Calculations on the gas-phase oxidative addition Ru(acac)2(CO) + N2H4 → Ru(acac)2(NH2)2(CO) (acac: acetylacetonate) with ωB97X-D3(BJ) (remark: spin-contaminated) yield a transition-state entropy at 298 K and 1 bar (relative to the separated reactants, singlet path, step 2 of 2) of -167.9 J/(mol K) and a zero-point contribution to the transition-state enthalpy (relative to the separated reactants, singlet path, step 2 of 2) of -5.8 kJ/mol.

With ωB97X-D3(BJ), we obtain for the gas-phase ligand exchange WBr5 + TiCl4 → WBr4Cl + TiBrCl3 a transition-state entropy at 298 K and 1 bar (relative to the separated reactants, doublet path, step 2 of 2) of -192.3 J/(mol K) and a zero-point contribution to the transition-state enthalpy (relative to the separated reactants, doublet path, step 2 of 2) of 2.5 kJ/mol.

Calculations on the gas-phase ligand exchange Sc(Me-amd)Cp2 + BH3 → ScHCp2 + BH2N(C(CH3)(NCH3))(CH3) (Me-amd: N,N'-dimethylacetamidinate) with ωB97X-D3(BJ) yield a transition-state entropy at 298 K and 1 bar (relative to the separated reactants, singlet path, step 2 of 2) of -182.7 J/(mol K) and a zero-point contribution to the transition-state enthalpy (relative to the separated reactants, singlet path, step 2 of 2) of 12.0 kJ/mol.

With ωB97X-D3(BJ), we obtain for the metathesis reaction W(CH3)3Br2 + Al(CH3)3 → W(CH3)4Br + Al(CH3)2Br in the gas phase a transition-state entropy at 298 K and 1 bar (relative to the separated reactants, doublet path, step 1 of 2) of -192.0 J/(mol K) and a zero-point contribution to the transition-state enthalpy (relative to the separated reactants, doublet path, step 1 of 2) of 9.0 kJ/mol.

Calculations on the gas-phase ligand exchange Nb(CH3O)5 + SiH3N(CH3)2 → Nb(N(CH3)2)(CH3O)4 + SiH3OCH3 with ωB97X-D3(BJ) yield a transition-state entropy at 298 K and 1 bar (relative to the separated reactants, singlet path, step 2 of 2) of -211.0 J/(mol K) and a zero-point contribution to the transition-state enthalpy (relative to the separated reactants, singlet path, step 2 of 2) of 7.1 kJ/mol.

Calculations on the gas-phase ligand exchange Pt(CH3)3Cp + AlCl3 → Pt(CH3)3Cl + AlCpCl2 with ωB97X-D3(BJ) yield a transition-state entropy at 298 K and 1 bar (relative to the separated reactants, singlet path, step 1 of 2) of -194.7 J/(mol K) and a zero-point contribution to the transition-state enthalpy (relative to the separated reactants, singlet path, step 1 of 2) of 3.9 kJ/mol.

With ωB97X-D3(BJ), we obtain for the gas-phase ligand exchange Pt(CH3)2(cod) + SiH2I2 → Pt(CH3)(cod)I + SiH2ICH3 (cod: 1,5-cyclooctadiene) a transition-state entropy at 298 K and 1 bar (relative to the separated reactants, singlet path, step 1 of 2) of -198.3 J/(mol K) and a zero-point contribution to the transition-state enthalpy (relative to the separated reactants, singlet path, step 1 of 2) of 7.7 kJ/mol.

Calculations on the gas-phase reaction Mo(N(CH3)2)4 + cyclo[NHSiH2NHSiH2] → Mo(NHSiH2NHSiH2N(CH3)2)(N(CH3)2)3 (second reactant: a molecular model of a silazane ring of two Si; surface modeled: silicon nitride) with ωB97X-D3(BJ) (remark: a structure keeps a stray imaginary mode) yield a transition-state entropy at 298 K and 1 bar (relative to the separated reactants, singlet path, step 1 of 2) of -196.4 J/(mol K) and a zero-point contribution to the transition-state enthalpy (relative to the separated reactants, singlet path, step 1 of 2) of 11.8 kJ/mol.

Calculations on the gas-phase reaction Ru(C2H5)Cp(CO)2 + SiH3OH → Ru(OSiH3)Cp(CO)2 + C2H6 (second reactant: a molecular model of a lone silanol, in its smallest model; surface modeled: silica) with ωB97X-D3(BJ) yield a transition-state entropy at 298 K and 1 bar (relative to the separated reactants, singlet path, step 2 of 2) of -155.5 J/(mol K) and a zero-point contribution to the transition-state enthalpy (relative to the separated reactants, singlet path, step 2 of 2) of 3.4 kJ/mol.

Calculations on the gas-phase insertion pathway from SiH3N(CH3)2 + GeH2 to CH3N(CH3)SiH2GeH3 with ωB97X-D3(BJ) yield a transition-state entropy at 298 K and 1 bar (relative to the separated reactants, singlet path) of -165.6 J/(mol K) and a zero-point contribution to the transition-state enthalpy (relative to the separated reactants, singlet path) of 10.5 kJ/mol.

Calculations on the metathesis reaction RhH(CO)4(g) + SiH3N(CH3)2(g) → Rh(N(CH3)2)(CO)4(g) + SiH4(g) with ωB97X-D3(BJ) yield a transition-state entropy at 298 K and 1 bar (relative to the separated reactants, singlet path) of -189.3 J/(mol K) and a zero-point contribution to the transition-state enthalpy (relative to the separated reactants, singlet path) of 2.2 kJ/mol.

With ωB97X-D3(BJ), we obtain for the metathesis reaction Pt(CH2CHCH2)2 + SiCl(CH3)3 → Pt(CH2CHCH2)Cl + Si(CH2CHCH2)(CH3)3 in the gas phase a transition-state entropy at 298 K and 1 bar (relative to the separated reactants, singlet path, step 2 of 2) of -178.8 J/(mol K) and a zero-point contribution to the transition-state enthalpy (relative to the separated reactants, singlet path, step 2 of 2) of 5.6 kJ/mol.

With ωB97X-D3(BJ), we obtain for the gas-phase protolysis RhF6 + HCOOH → Rh(HCOO)F5 + HF a transition-state entropy at 298 K and 1 bar (relative to the separated reactants, quartet path, step 1 of 3) of -128.7 J/(mol K) and a zero-point contribution to the transition-state enthalpy (relative to the separated reactants, quartet path, step 1 of 3) of -1.6 kJ/mol.

With ωB97X-D3(BJ), we obtain for the metathesis reaction InCl3 + BBr3 → InBrCl2 + BBr2Cl in the gas phase a transition-state entropy at 298 K and 1 bar (relative to the separated reactants, singlet path, step 1 of 2) of -163.4 J/(mol K) and a zero-point contribution to the transition-state enthalpy (relative to the separated reactants, singlet path, step 1 of 2) of 0.6 kJ/mol.

With ωB97X-D3(BJ) (ωB97X-V for some structures), we obtain for the metathesis reaction MoCl4 + Al(C2H5)3 → Mo(C2H5)Cl3 + Al(C2H5)2Cl in the gas phase a transition-state entropy at 298 K and 1 bar (relative to the separated reactants, triplet path, step 2 of 2) of -202.8 J/(mol K) and a zero-point contribution to the transition-state enthalpy (relative to the separated reactants, triplet path, step 2 of 2) of 6.7 kJ/mol.